First-principles data

When TiPtS3Se in Cm is calculated with r2SCAN+D3(BJ), the a-axis length is 12.63 Å, the lattice constant b is 3.495 Å and the c is 5.858 Å. When Se substituting for S (site 1 of 2) in Y4CS3 in I4/mmm (1 in 12) is calculated with r2SCAN, the a-axis length is 5.460 Å, the c is 10.92 Å, the doped-site bond distance d$_{avg}$, averaged over the 6 nearest neighbours is 2.869 Å and the relative change in mean atomic volume is 0.841 %. When substitutional As on the O site (As$_{O}$) (site 1 of 3) in tantalum pentoxide in #59 (10% As) is calculated with r2SCAN, the a-axis length is 3.831 Å, the lattice constant b is 14.32 Å, the c is 3.858 Å, the doped-site bond distance d$_{avg}$, averaged over the 2 nearest neighbours is 2.535 Å and the relative change in mean atomic volume is 9.417 %. We ran r2SCAN on SnSSe in F-43m and found that its a-axis length is 10.70 Å. We ran r2SCAN on Cd substituting for Nb in D022 NbPd3 in I4/mmm (20% Cd) and found that its a-axis length is 3.933 Å, its c is 7.968 Å, its doped-site bond distance d$_{avg}$, averaged over the 12 nearest neighbours is 2.836 Å and its relative change in mean atomic volume is 0.897 %. When substitutional Si on the Al site (Si$_{Al}$) (site 1 of 2) in defect chalcopyrite HgAl$_2$S$_4$ (1 in 10) is calculated with r2SCAN, the a-axis length is 5.677 Å, the c is 9.972 Å, the doped-site bond distance d$_{avg}$, averaged over the 4 nearest neighbours is 2.146 Å and the relative change in mean atomic volume is 0.834 %. We ran r2SCAN on Ba$_3$ScZr$_2$O$_9$ in #164 and found that its a-axis length is 5.938 Å and its c is 7.279 Å. We ran r2SCAN on substitutional Mo on the Ta site (Mo$_{Ta}$) in TaZnAl$_2$ in #123 (1 in 8) and found that its a-axis length is 3.970 Å, its c is 3.846 Å, its doped-site bond distance d$_{avg}$, averaged over the 12 nearest neighbours is 2.764 Å and its relative change in mean atomic volume is -0.576 %. We ran r2SCAN on Pd5AgP in P4/mmm and found that its a-axis length is 3.930 Å and its c is 6.924 Å. We ran r2SCAN on Mg$_6$CoNiO$_8$ in #123 and found that its a-axis length is 4.187 Å and its c is 8.442 Å. We ran r2SCAN on Hf$_2$IrAl$_3$ in #194 and found that its a-axis length is 5.220 Å, its c is 8.407 Å, its volumetric mass density is 10.55 g cm⁻³, its nearest-neighbor distance averaged over all atoms is 2.739 Å and its shortest interatomic distance is 2.588 Å. When substitutional Cu on the Mn site (Cu$_{Mn}$) (next to 3 Mn, 12 Ni and 1 Sc) in ScMn$_3$Ni$_8$ in #156 (1 in 9) is calculated with PBEsol, the a-axis length is 4.669 Å, the c is 7.594 Å, the doped-site bond distance d$_{avg}$, averaged over the 16 nearest neighbours is 2.740 Å and the relative change in mean atomic volume is -0.338 %. When Ti$_6$IrCu in #200 is calculated with r2SCAN, the a-axis length is 4.992 Å, the volumetric mass density is 7.246 g cm⁻³, the nearest-neighbor distance averaged over all atoms is 2.569 Å and the average bond length from Cu to its 12 closest atoms is 2.791 Å. When substitutional Ga on the Co site (Ga$_{Co}$) in cobalt distannide in #140 (1 in 8) is calculated with r2SCAN, the a-axis length is 6.399 Å, the c is 5.498 Å, the doped-site bond distance d$_{avg}$, averaged over the 10 nearest neighbours is 2.804 Å and the relative change in mean atomic volume is 4.139 %. When substitutional Sn on the Al site (Sn$_{Al}$) in AgAlSiS$_4$ in #82 (1 in 5) is calculated with r2SCAN, the a-axis length is 5.749 Å, the c is 9.581 Å, the doped-site bond distance d$_{avg}$, averaged over the 4 nearest neighbours is 2.596 Å and the relative change in mean atomic volume is 2.635 %. We ran r2SCAN on barium indate in #15 and found that its a-axis length is 10.41 Å, its lattice constant b is 5.986 Å and its c is 10.40 Å. We ran r2SCAN on Cs3CdCl5 in I4/mcm and found that its a-axis length is 9.211 Å and its c is 15.35 Å. When substitutional Zr on the Ti site (Zr$_{Ti}$) in TiAuAl$_2$ in #123 (25% Zr) is calculated with r2SCAN, the a-axis length is 4.088 Å, the c is 3.863 Å, the doped-site bond distance d$_{avg}$, averaged over the 12 nearest neighbours is 2.881 Å and the relative change in mean atomic volume is 2.747 %. When GeSi$_5$ in #155 is calculated with HSE06, the a-axis length is 6.678 Å, the c is 19.12 Å, the volumetric mass density is 2.875 g cm⁻³, the nearest-neighbor distance averaged over all atoms is 2.359 Å and the d$_{min}$ (non-H atoms only) is 2.351 Å. When substitutional Pb on the In site (Pb$_{In}$) in InGa$_5$S$_6$ in #156 (1 in 4) is calculated with r2SCAN+D3(BJ), the a-axis length is 3.639 Å, the c is 23.59 Å, the doped-site bond distance d$_{avg}$, averaged over the 4 nearest neighbours is 2.674 Å and the relative change in mean atomic volume is 0.869 %. When substitutional Bi on the Mo site (Bi$_{Mo}$) (site 2 of 2) in TiMo$_2$TaSe$_8$ in #25 (1 in 8) is calculated with r2SCAN+rVV10, the a-axis length is 3.429 Å, the lattice constant b is 12.92 Å, the c is 5.954 Å, the doped-site bond distance d$_{avg}$, averaged over the 6 nearest neighbours is 2.830 Å and the relative change in mean atomic volume is 2.805 %. When Cs2PtTe2 in C2/m is calculated with r2SCAN, the a-axis length is 12.05 Å, the lattice constant b is 8.450 Å, the c is 4.054 Å, the volumetric mass density is 6.127 g cm⁻³, the nearest-neighbor distance averaged over all atoms is 3.126 Å and the average bond length from Pt to its 4 closest atoms is 2.665 Å. We ran r2SCAN+D3(BJ) on substitutional Ga on the Se site (Ga$_{Se}$) (site 2 of 2) in γ-indium monoselenide (1 in 14) and found that its a-axis length is 4.077 Å, its c is 24.68 Å, its doped-site bond distance d$_{avg}$, averaged over the 3 nearest neighbours is 2.613 Å and its relative change in mean atomic volume is -0.120 %. When Bi substituting for Sn (site 3 of 3) in Ru5Sn7 in I4mm (14.3% Bi) is calculated with r2SCAN, the a-axis length is 8.624 Å, the c is 6.419 Å, the doped-site bond distance d$_{avg}$, averaged over the 5 nearest neighbours is 2.761 Å and the relative change in mean atomic volume is 1.652 %.